{"formula": "InGaZnO₄ in a low-density amorphous state at 4.75 g/cm³", "case": "O atom (bonded to 2 In and 2 Zn; 2.66 Å from the defect) at an O vacancy (charge +2; the missing O was bonded to 3 In and 1 Ga; nearest metals In at 2.0 Å, Ga at 2.2 Å, In at 2.4 Å, In at 2.8 Å and Zn at 3.5 Å)", "xc": "LAK on r2SCAN geometries", "remark": "such values missed their lab check; a learned potential made the glass", "quadrupole coupling C_Q of ¹⁷O [MHz]": -3.81}